First-principles data

formula & case & theory & remark & stable charge with the Fermi level at the VBM of GaN [e] & stable charge with the Fermi level at the CBM of GaN [e] \\
\hline
F substituting for N near the SiO2/GaN interfaces on both polar faces & d = 3.2 Å into GaN, interface 1: Ga-polar GaN(0001)/SiO2 & hybrid DFT (HSE06) & one site in one model; shallow levels aren't counted & 2 & 0.00 \\
near-interface N dangling bond back-bonded to three Ga atoms in Si3N4/GaN(1-100) & z = 1.1 Å into GaN, with z = 0 at interface 2 & HISS & one site in one model; shallow levels aren't counted & 0.00 & -1 \\